Task: estimate the optB88-vdW//rev-vdW-DF2 result for the surface step Rh(CH₂CHCH₂)₃* + O* → Rh(CH₂CHCH₂)₂(CH₂CHCH)* + OH* on an Rh(211) slab carrying 7.9 preadsorbed O atoms per nm² (slab area 1.78 × 10⁻¹⁴ cm² per cell) (remark: the same calculation in rev-vdW-DF2 missed its lab check on clean surfaces' barriers; the layer rearranges into a higher form than its reference, and a lower one may exist; the barrier may be far too high, as the path may not begin at the reactant's lowest pose).
Answer: activation barrier from the separately adsorbed reactants 1.54 eV

Q: What does rev-vdW-DF2 give for the elementary step AlCl₂(ads) + CuCl(ads) → AlCl₃(ads) + Cu(ads) on η2-CuAl(001) (Al/Cu termination, axes b < c < a) (remark: this method missed its lab check; the saddle is only one stage's, and another may be higher; DFT didn't follow the whole path)?
A: The activation barrier from the separately adsorbed reactants is 0.26 eV.

Q: What does optB88-vdW//rev-vdW-DF2 give for the reaction HI* + O* → OH* + I* on Mo/Si-terminated tetragonal MoSi2(110) (remark: the same calculation in rev-vdW-DF2 missed its lab check; the top lies below the separated reactants or products)?
A: The activation barrier from the separately adsorbed reactants is -0.02 eV.

Task: estimate the RPBE//rev-vdW-DF2 result for the reaction Ir(CH2CHCH2)(CO)3* + O* → Ir(CH2CCH2)(CO)3* + OH* on Ir(111) precovered with 7.4 O per nm² (1.61 nm² cell) (remark: a ligand is bound by another atom than usual; an adsorbed state may be short-lived; the barrier may be far too high, as the path may not begin at the reactant's lowest pose).
Answer: activation barrier from the separately adsorbed reactants 1.65 eV

Q: What does rev-vdW-DF2 give for the reaction Al(CH3CH(CH2)CH3)3I* + ZrI3* → Al(CH3CH(CH2)CH3)2I* + Zr(CH3CH(CH2)CH3)I3* on Al-terminated D023-ZrAl3(110) (remark: this method missed its lab check; an adsorbate has partly split)?
A: The activation barrier from the separately adsorbed reactants is 1.14 eV.

Q: What does optB88-vdW//rev-vdW-DF2 give for the reaction Ru(cymene)(tmm)* + O* → Ru(cymene)* + CH2C(CH2)CH2O* on Ru(0001) precovered with 5.0 O per nm² (1.59 nm² cell, cymene: p-cymene, tmm: trimethylenemethane) (remark: the same calculation in rev-vdW-DF2 missed its lab check on clean surfaces' barriers; a lower minimum lies just before the saddle; DFT didn't follow the whole path)?
A: The activation barrier from the separately adsorbed reactants is 0.03 eV.

Q: What does rev-vdW-DF2 give for the surface step CH₃OH* + I* → CH₃O* + HI* on an Mo(321) slab carrying 5.4 preadsorbed I atoms per nm² (slab area 1.11 × 10⁻¹⁴ cm² per cell) (remark: this method missed its lab check on clean surfaces' barriers)?
A: The activation barrier from the separately adsorbed reactants is 0.55 eV and the reverse activation barrier from the separately adsorbed products is 0.21 eV.